First-principles data

Formula & System & Functional & Remark & Result \\
\hline
isolated Fe⁰–Sb⁰ atom pair & lowest-energy state found, zero impact parameter, as a function of c.m. collision energy & scalar-relativistic Hartree-Fock & not checked against measurements & classical turning point at 3 eV 2.029 Å; classical turning point at 10 eV 1.719 Å; classical turning point at 30 eV 1.427 Å; classical turning point at 100 eV 1.127 Å; classical turning point at 300 eV 0.866 Å; classical turning point at 1000 eV 0.618 Å \\
an isolated pair of neutral Ne and I atoms & lowest electronic state found, head-on collision, by centre-of-mass energy & scalar-relativistic LDA & not checked against measurements & classical turning point at 1000 eV 0.504 Å; classical turning point at 3000 eV 0.335 Å \\
isolated N⁰–Lu⁰ atom pair & lowest-energy state found, zero impact parameter, as a function of c.m. collision energy & scalar-relativistic Hartree-Fock & not checked against measurements & classical turning point at 1000 eV 0.4537 Å; classical turning point at 3000 eV 0.3052 Å \\
an isolated pair of neutral O and W atoms & lowest electronic state found, head-on collision, by centre-of-mass energy & scalar-relativistic LDA & not checked against measurements; lacks spin-orbit coupling, which matters here & classical turning point at 1 eV 1.260 Å; classical turning point at 3 eV 1.234 Å; classical turning point at 10 eV 1.166 Å; classical turning point at 30 eV 1.045 Å; classical turning point at 100 eV 0.858 Å \\
isolated Mg⁰–Cs⁰ atom pair & lowest-energy state found, zero impact parameter, as a function of c.m. collision energy & scalar-relativistic MP2 & not checked against measurements & classical turning point at 1000 eV 0.541 Å; classical turning point at 3000 eV 0.3618 Å \\
isolated Si⁰–Fe⁰ atom pair & lowest-energy state found, zero impact parameter, as a function of c.m. collision energy & scalar-relativistic r²SCAN & not checked against measurements & classical turning point at 1000 eV 0.4497 Å; classical turning point at 3000 eV 0.2974 Å \\
isolated Cu⁰–Pb⁰ atom pair & lowest-energy state found, zero impact parameter, as a function of c.m. collision energy & scalar-relativistic Hartree-Fock & not checked against measurements & classical turning point at 1000 eV 0.673 Å; classical turning point at 3000 eV 0.4954 Å \\
isolated Be⁰–Sc⁰ atom pair & lowest-energy state found, zero impact parameter, as a function of c.m. collision energy & scalar-relativistic LDA & not checked against measurements & classical turning point at 1 eV 1.711 Å; classical turning point at 3 eV 1.485 Å; classical turning point at 10 eV 1.166 Å; classical turning point at 30 eV 0.932 Å; classical turning point at 100 eV 0.684 Å; classical turning point at 300 eV 0.4576 Å \\
isolated B⁰–Zn⁰ atom pair & lowest-energy state found, zero impact parameter, as a function of c.m. collision energy & scalar-relativistic MP2 & not checked against measurements & classical turning point at 1 eV 1.710 Å; classical turning point at 3 eV 1.477 Å; classical turning point at 10 eV 1.218 Å; classical turning point at 30 eV 0.962 Å; classical turning point at 100 eV 0.705 Å; classical turning point at 300 eV 0.517 Å \\
isolated Cl⁰–Cu⁰ atom pair & lowest-energy state found, zero impact parameter, as a function of c.m. collision energy & scalar-relativistic r²SCAN & not checked against measurements & classical turning point at 1000 eV 0.4908 Å; classical turning point at 3000 eV 0.3275 Å \\
isolated Zn⁰–Mo⁰ atom pair & lowest-energy state found, zero impact parameter, as a function of c.m. collision energy & scalar-relativistic CCSD(T) & not checked against measurements & classical turning point at 1 eV 2.148 Å; classical turning point at 3 eV 1.939 Å; classical turning point at 10 eV 1.643 Å; classical turning point at 30 eV 1.356 Å; classical turning point at 100 eV 1.067 Å; classical turning point at 300 eV 0.825 Å \\
isolated Cr⁰–Ru⁰ atom pair & lowest-energy state found, zero impact parameter, as a function of c.m. collision energy & scalar-relativistic LDA & not checked against measurements & classical turning point at 1000 eV 0.594 Å; classical turning point at 3000 eV 0.4124 Å \\